Formula; Symmetry; System; Theory; Average volume per atom [Å³ per atom]
PtRhHf; Imm2, #44; -; r²SCAN; 16.5
Ba2CuAu; P63/mmc; +0.75% uniaxial strain along [1-100]; PBEsol; 36.1